We ran HSE06 on a Cl atom occupying a S lattice site (Cl_{S}) (site 3 of 5) in a sheet of Hf3Ti2S10 (1 out of 20) (remark: doubtful) and found that its total magnetic moment per cell is 1 μ_B.

When Sb substituting for S in Mg5SSe4 (space group Immm) (1 in 7) is calculated with AM05, the total magnetic moment per cell is 1.002 μ_B and the highest spin moment of any atom is 0.230 μ_B.

When a neutral S vacancy (V_{S}) (site 4 of 5) in monoclinic SnPt4S10 (space group C2/m, monoclinic) (30-atom host supercell) is calculated with HSE06+D3(BJ), the theoretical width of the largest electronic gap close to EF is 0.934 eV and the theoretical occupied-unoccupied gap is 0.934 eV.

We ran HSE06 on the (010) surface of monoclinic LaY2Ni4Zn2 (space group C2/m, monoclinic) (8.2 Å thick film) (remark: doubtful: it includes the strain energy of another functional's geometry) and found that its specific surface energy is 1.4 J m-2.

We ran HSE06 on neutral antisite Se on the Nb sublattice (Se_{Nb}) in triclinic NbNi2Te2Se (space group P-1, triclinic) (36-atom host supercell) and found that its electronic density of states near the Fermi level (within about 0.4 eV) is 0.351 states/eV per atom.

We ran BLYP on Cu3SbTe4 (space group Fmm2) and found that its electronic density of states near the Fermi level (within about 0.4 eV) is 0.396 states/eV per atom.

We ran OFR2 on a Sb atom occupying a Te lattice site (Sb_{Te}) in monoclinic CdHg2Se2Te (space group Cm, monoclinic) (1 out of 6) (remark: doubtful: it includes the strain energy of another functional's geometry) and found that its energy of substitution is 1.3 eV.

We ran HISS on the (11-20) surface of rhombohedral CoNiCu3 (space group R3m, rhombohedral) (6.2 Å thick film) (remark: doubtful: it includes the strain energy of another functional's geometry) and found that its specific surface energy is 1.2 J m-2.

We ran r2SCAN on WPd2Pt6 (space group Immm) and found that its electronic density of states near the Fermi level (within about 0.4 eV) is 0.834 states/eV per atom and its WPt8–WPd8 mixing energy (I4/mmm endmembers as reference) is -12.62 meV atom⁻¹.

When ramsdellite-type titanium dioxide is calculated with PBEsol, the ΔHf is -3.1 eV atom⁻¹. Measurements on TiO2 (phase not stated) find a formation enthalpy of -3.15 eV/atom (298 K).

We ran r2SCAN on trigonal K2AgVCl6 (space group P-3m1, trigonal) and found that its highest spin moment of any atom is 1.890 μ_B.

When the (100) surface of tetragonal CaAg2Ge2 (space group I4/mmm, tetragonal) (8.6 Å thick film) is calculated with PET-OMAD-S (machine-learned potential), the specific surface energy is 0.9 J m-2.

When the (001) surface of orthorhombic FeCo3Ge (space group Cmcm, orthorhombic) (7.9 Å thick film) is calculated with r²SCAN+rVV10, the electronic density of states near the Fermi level (within about 0.2 eV) is 0.569 states/eV per atom, the spin polarization ratio near the Fermi energy is -32.23 % and the highest spin moment of any atom is 3.206 μ_B.

When rhombohedral V2Mo2Al3 (space group R-3m, rhombohedral) is calculated with PET-OMAD-S (machine-learned potential), the polycrystalline shear modulus in the Voigt-Reuss-Hill approximation is 51.91 GPa, the E_Hill is 141.4 GPa, the elastic stiffness constant C11 is 268.3 GPa, the elastic stiffness constant C12 is 139.1 GPa, the elastic stiffness constant C13 is 103.0 GPa and the elastic stiffness constant C33 is 310.3 GPa.

When a N atom occupying a Se lattice site (N_{Se}) (site 4 of 5) in a sheet of Pt4S3Se5 (x_N = 10%) is calculated with GAM (remark: doubtful), the electron work function is 5.1 eV.

We ran PBEsol on orthorhombic Ca4Pd3Zn (space group Pmm2, orthorhombic) and found that its theoretical band-gap energy is 0.0 eV.

We ran vdW-DF2 on a Cr atom occupying a Mg lattice site (Cr_{Mg}) (4-fold site) in low-pressure magnesium boron nitride (1 out of 18) and found that its total magnetic moment per cell is 3.999 μ_B and its highest spin moment of any atom is 3.309 μ_B.

We ran r²SCAN+SOC on the (001) surface of monoclinic CsC2N5 (space group C2/c, monoclinic) (15.0 Å thick film) and found that its EA is 2.1 eV.

We ran HSE06 on the (100) surface of monoclinic HfPd2Au6 (space group C2/m, monoclinic) (11.7 Å thick film) (remark: doubtful: it includes the strain energy of another functional's geometry) and found that its specific surface energy is 1.0 J m-2.

We ran vdW-DF on a Pb atom occupying a Bi lattice site (Pb_{Bi}) (site 2 of 3) in tetragonal BaSrMg2Bi4 (space group I4mm, tetragonal) (1 out of 20) (remark: doubtful: it includes the strain energy of another functional's geometry) and found that its energy of substitution is 1.0 eV.

When triclinic AlGa3P4S12Se4 (space group P1, triclinic) is calculated with r2SCAN, the atomic volume is 24 Å3/atom.

When the (110) surface of tetragonal SnGe3 (space group I-42d, tetragonal) (H-capped slab of thickness 8.3 Å) is calculated with r2SCAN, the EA is 3.5 eV.

When tetragonal RaCrS2 (space group P4/nmm, tetragonal) is calculated with r2SCAN, the total magnetic moment per atom is 1.0 μB/atom.

We ran PBEsol on the (100) surface of monoclinic Ni2Ge3O8 (space group C2/m, monoclinic) (14.1 Å thick film) and found that its IP is 5.3 eV.

We ran HSE06 on the (100) surface of orthorhombic RbK2I3 (space group Immm, orthorhombic) (10.0 Å thick film) and found that its mean nearest-neighbour distance is 3.485 Å, its slab thickness between the outermost nuclei is 7.763 Å and its shortest interatomic distance is 3.423 Å.

We ran HSE12s on Ni4Cu3 (space group I4/mmm) and found that its electronic density of states near the Fermi level (within about 0.2 eV) is 0.289 states/eV per atom, its spin polarization ratio near the Fermi energy is -25.88 % and its highest spin moment of any atom is 0.983 μ_B.

We ran PBEsol on tetragonal ZrRhCuSi2 (space group I-4m2, tetragonal) and found that its minimum optical phonon frequency ω_min at the Γ point (imaginary modes negative) is 116.6 1/cm.

When rhombohedral InGa4P4As (space group R3m, rhombohedral) is calculated with PET-OMat-S+D3(BJ) (machine-learned potential), the elastic stiffness constant C44 is 36.06 GPa, the ν_VRH is 0.266, the empirically predicted hardness HV is 6.228 GPa, the longitudinal wave velocity of the polycrystalline aggregate is 5.349 km/s, the S-wave velocity of the polycrystalline material is 3.021 km/s and the θD from elastic constants is 358.3 K.

We ran PET-MAD-S 1.6 (machine-learned potential) on Sc6AsP2Sb2Bi (space group C2/m) and found that its S-wave velocity of the polycrystalline material is 3.147 km/s and its θD from elastic constants is 367.7 K.

When triclinic Ta2Nb2As3P5 (space group P1, triclinic) is calculated with LDA (remark: doubtful: it includes the strain energy of another functional's geometry), the TaNbAs4–TaNbP4 mixing energy (Cm endmembers as reference) is 15.22 meV atom⁻¹.

When tetragonal MgScHfFe (space group P4mm, tetragonal) is calculated with LDA, the electronic density of states near the Fermi level (within about 0.2 eV) is 0.784 states/eV per atom and the average Fermi velocity is 3.240 10⁵ m/s.

We ran HSE06 on the (001) surface of monoclinic Sc3Zn4Al2 (space group C2/m, monoclinic) (21.8 Å thick film) and found that its electron work function is 3.8 eV.